{"compound": "reaction Ru(cymene)(tmm)* → Ru(CH2C(CH)CH2)(cymene)* + H* on Ru(0001) precovered with 1.9 tmm per nm²", "system": "1.59 nm² cell, cymene: p-cymene, tmm: trimethylenemethane", "method": "harmonic transition-state theory on r2SCAN+rVV10//rev-vdW-DF2", "remark": "the same calculation in rev-vdW-DF2 missed its lab check on clean surfaces' barriers; the barrier may be too low, as DFT didn't follow the whole path; any barrier to entering the layer is left out; may be too fast, as any rise to the separated fragments isn't counted", "base-10 logarithm of the reaction probability per incident gas molecule at 300 °C, if not blocked by the layer": 0.0}
{"compound": "reaction Ir(C2H4)2(Cp)* → Ir(C2H4)(Cp)* + C2H4* on Ir(211)", "method": "harmonic transition-state theory on rev-vdW-DF2", "remark": "this method missed its lab check on barriers; it probably has a faster way to split; only an estimate, as no saddle converged; further bonds break past the saddle", "log10 of the probability of reaction per surface impingement from the gas at 300 °C": 0.0}
{"compound": "the reaction HCOOH* → CHOH* + O* on Rh(211) precovered with 1.7 (Cp) per nm²", "system": "1.78 nm² cell", "method": "harmonic transition-state theory on rev-vdW-DF2", "remark": "this method missed its lab check on clean surfaces' barriers; the barrier may be too high, as the path starts above the reactants' lowest state; the search may have missed a lower arrangement of the layer; any barrier to entering the layer is left out", "base-10 logarithm of the reaction probability per incident gas molecule at 300 °C, if not blocked by the layer": -5.6}
{"compound": "surface reaction HCOOH* → COOH* + H* over Mo(321) in the presence of 1.8 adsorbed acac groups per nm²", "system": "1.67 nm² cell, acac: acetylacetonate", "method": "harmonic transition-state theory on r2SCAN+rVV10//rev-vdW-DF2", "remark": "the same calculation in rev-vdW-DF2 missed its lab check on clean surfaces' barriers; the layer has a lower arrangement that the search missed; any barrier to entering the layer is left out", "base-10 logarithm of the reaction probability per incident gas molecule at 300 °C, if not blocked by the layer": 0.0}
{"compound": "surface step SiH3CH3* → CH3* + SiH3* on Si-terminated C54-TiSi2(111) with a preadsorbed CH3CH(CH3)O coverage of 4.4 nm⁻²", "system": "surface cell area 1.36 nm²", "method": "harmonic transition-state theory on r2SCAN+rVV10//rev-vdW-DF2", "remark": "the same calculation in rev-vdW-DF2 missed its lab check on clean surfaces' barriers; the layer has a lower arrangement that the search missed; the surface itself rearranges; counts from the reactant's rearranged layer; the top may be too high, as its layer is in a higher form than the reactant's; the search may have missed a lower arrangement of the layer", "base-10 logarithm of the reaction probability per incident gas molecule at 300 °C, if not blocked by the layer": -21.2}